Simulation summary

Q: What does r2SCAN give for silicon at the yttrium position next to a hydrogen interstitial in cubic Y<sub>2</sub>O<sub>3</sub> (charge 0, C3 symmetry, local vibrational mode: the highest of 4, mainly a stretch of Si-H) (remark: the structure may be metastable in r2SCAN)?
A: The ν<sub>anh</sub>(0→1) of the uncoupled mode is 2261 cm⁻¹, the first overtone ν<sub>02</sub> (anharmonic) is 4440 cm⁻¹, the anharmonic v = 0 → 1 transition wavenumber on deuteration (H → D) is 1643 cm⁻¹, the anharmonic H/D frequency ratio is 1.376 and the anharmonic frequency shift relative to the harmonic value is -3.5 %.

Task: estimate the r2SCAN result for silicon at the lanthanum position next to a hydrogen interstitial in A-type La<sub>2</sub>O<sub>3</sub> (charge +2, C1 but nearly Cs symmetry, local vibrational mode: the highest of 7, mainly a stretch of O-H) (remark: may depend on the cell's size and k-points).
Answer: ν<sub>anh</sub>(0→1) of the uncoupled mode 3374 cm⁻¹, first overtone ν<sub>02</sub> (anharmonic) 6550 cm⁻¹, anharmonic v = 0 → 1 transition wavenumber on deuteration (H → D) 2494 cm⁻¹, anharmonic H/D frequency ratio 1.353 and anharmonic frequency shift relative to the harmonic value -5.3 %